First-principles data

## SiMe3F adsorbed on hydroxylated monoclinic HfO2(-111), with 2.3 terminal OH and 2.3 bridging OH per nm², coverage 0.76 per nm², reacted: split into SiC3H9 (on O) and F (on Hf), 1 Si-F bond opened
RPBE-D3//r²SCAN+rVV10 results
remark: not checked against measurements; other products may be lower
ΔE$_{ads}$, reactive, from the gas phase (exothermic < 0): -1.16 eV